low-density amorphous SiO$_2$, one NH3 molecule, at rest in the deepest energy well of a single cell, centered 2.32 Å from the closest atom of the undisturbed matrix, with a closest contact of 1.94 Å between H and O; r2SCAN+rVV10 (remark: the glass is a bond-switching model); harmonic wavenumber ν̃ of the highest-frequency guest mode in a rigid glass matrix 3540 1/cm; 2nd largest harmonic wavenumber of the guest species with the host immobilized 3490 1/cm; harmonic wavenumber ν̃ of the 3rd highest guest mode in a rigid glass matrix 3380 1/cm; 4th highest harmonic vibrational wavenumber of the guest in the rigid glass 1650 1/cm; 5th highest harmonic vibrational wavenumber of the guest in the rigid glass 1620 1/cm; 6th highest harmonic vibrational wavenumber of the guest in the rigid glass 1300 1/cm
tausonite (SrTiO$_3$), substitutional Ru on the Sr site; DFT (r2SCAN); ruthenium Bader net charge at a total defect charge of +3 1.93 e; ruthenium Bader net charge at a total defect charge of +1 1.47 e; ruthenium Bader net charge at a total defect charge of 0 1.15 e; ruthenium Bader net charge at a total defect charge of -2 0.45 e
free-standing (001) slab of polar orthorhombic (Pca21) Hf$_{0.5}$Zr$_{0.5}$O$_2$ with 6 cation layers, polar axis c, Hf and Zr in alternate planes, with 1 × (3 O replaced by 2 N) on each face per 26 Å² cell, faces named by its polarization as cut; r2SCAN+rVV10 (remark: not checked against measurements; the film left that phase as it relaxed, and what it became depends on the search; the k-mesh can miss a band edge); ionization energy I at the face with positive polarization charge 6.65 eV; ionization energy of the negative polar surface 6.43 eV; electron affinity (positive polarization face) 3.23 eV; E$_{vac}$ − E$_{CBM}$ at the negative polar face 3.01 eV; computed VBM–CBM gap (counting any surface states) 3.42 eV
single O$_2$ molecule in an interstitial position in low-density (4.75 g/cm³) amorphous InGaZnO$_4$, cavity-adjacent position occupied in the 0 charge state by spin-triplet O$_2$, both O atoms uncoordinated by metal; DD-PBE0 (remark: a learned potential made the glass; not checked against measurements, and a related check on crystals missed; one site in one model); (0/−2) level's depth below the conduction band minimum 0.86 eV; (0/−1) level's depth below the conduction band minimum 1.00 eV; (−1/−2) level's depth below the conduction band minimum 0.73 eV
yttrium-doped tetragonal Hf$_{0.5}$Zr$_{0.5}$O$_2$ (space group P42/nmc) with Y on 6.25% of its cation sites and compensating vacancies on 1.56% of its O sites, epitaxially strained to the (001) plane of the polar phase at +1% biaxial strain, in its own lowest-energy orientation, single Hf$_{15}$Zr$_{15}$Y$_2$O$_{63}$ SQS; r2SCAN+rVV10 (remark: the tetragonal cell is distorted, and is tetragonal only on average); cell volume per cation 34.41 Å^3; (σ$_{xx}$ + σ$_{yy}$)/2 with z along the plane normal, tensile positive 4.6 GPa
bare TiN(100), C atom (bonded to 3 H and C) of intact adsorbed EtSH, coverage 0.86 per nm²; r2SCAN ΔSCF on r2SCAN+rVV10 geometries (remark: its lab check passed, but had no case like this; the hole is probably overscreened in this small cell); C 1s core-level binding energy relative to E$_F$ (calibrated against one experimental peak) 286.54 eV
a-InGaZnO (In:Ga:Zn = 3:2:1), Ga atom (bonded to 4 O at 1.85 to 1.90 Å), pristine, quenched model 2; HSE06 on r2SCAN geometries (remark: such values missed their lab check; a learned potential made the glass); nuclear quadrupole coupling constant C_Q of ⁷¹Ga 11.3 MHz
the reaction SiH3F* → SiH3* + F* on Si-terminated C54-TiSi2(111); optB88-vdW//rev-vdW-DF2 (remark: not checked against measurements); Δ$_r$E for separately adsorbed species -0.02 eV
the gas-phase dissociative electron attachment e⁻ + SiFCl2Br → SiCl2Br⁻ + F; ωB97M-V//ωB97X-D3(BJ) (remark: not checked against measurements); thermodynamic threshold (T = 0 K) 3.47 eV
a-InGaZnO (In:Ga:Zn = 1:1:2) with one O atom replaced by F, on a threefold O site with Zn (1.92, 1.95 Å) and In (2.11 Å) neighbors in the defect-free host, Fermi energy at the conduction band edge, with respect to ½F$_2$ and ½O$_2$; HISS (remark: a learned potential made the glass; not checked against measurements; one site in one model); formation energy in charge state +1 -0.67 eV
reaction Rh(MeCp)(chd)* → Rh(cyclo[CH2CHCHCHCHCH])(MeCp)* + H* on Rh(211), chd: 1,3-cyclohexadiene; rev-vdW-DF2 (remark: this method puts whole depositions too far uphill; a bond is so stretched that an adsorbate may be little more than its pieces); Δ$_r$E for separately adsorbed species -2.10 eV
hydroxylated monoclinic-phase ZrO$_2$ (001), bridging OH site density 7.5 per nm², reaction O-H* + Zr(NMe2)4 → O-Zr(NMe2)3* + HNMe2 (first ligand exchange), in-plane supercell area 1.07 nm²; r2SCAN+rVV10 (remark: not checked against measurements; crowded by its periodic images); adsorption energy prior to reaction, negative for binding -2.35 eV
hydroxylated monoclinic HfO2(-111), with 2.3 terminal OH and 2.3 bridging OH per nm², band of the Hf-Cl stretch of Cl bonded to Hf (one mode per cell) at the reacting site after the step O-H* + O-HfCl3* → (O)2HfCl2* + HCl (earlier: HfCl4 binds at O-H and loses Cl as HCl), 1.3 nm² cell; rev-vdW-DF2 (remark: such values missed their lab check in r2SCAN+rVV10; the product may have lower forms); harmonic frequency ω 365 1/cm
isolated neutral H–P atom pair, lowest of the calculated electronic states; scalar-relativistic r2SCAN; highest occupied molecular orbital (HOMO) energy at r = 0.05 Å -6.82 eV; highest occupied molecular orbital (HOMO) energy at r = 0.07 Å -6.98 eV; highest occupied molecular orbital (HOMO) energy at r = 0.1 Å -7.06 eV; highest occupied molecular orbital (HOMO) energy at r = 0.125 Å -7.03 eV; highest occupied molecular orbital (HOMO) energy at r = 0.15 Å -6.97 eV; highest occupied molecular orbital (HOMO) energy at r = 0.2 Å -6.85 eV
CdTe (space group F-43m), coherent twin boundary on (111), a rotation twin, under 2% compressive biaxial strain in the plane, repeated every 34 Å; DFT (r2SCAN) (remark: not checked against measurements; a shift away from the gap comes only from the repetition); computed band gap reduction -0.003 eV; valence band maximum relative to that of the perfect crystal 0.002 eV; CBM shift relative to the perfect crystal 0.005 eV
monoclinic (P21/c) ZrO2 with Ti on 6.25% of the cation sites, clamped to the polar phase's (111) plane at -2% biaxial strain, in its own lowest orientation, one quasi-random Zr30Ti2O64 cell; r2SCAN+rVV10 (remark: the monoclinic phase is strongly distorted); effective number of nearest neighbors of Ti 5.2; average first-shell bond length of Ti 1.951 Å; effective number of nearest neighbors of Zr 6.3; average first-shell bond length of Zr 2.122 Å; effective number of nearest neighbors of O 3.2; average first-shell bond length of O 2.111 Å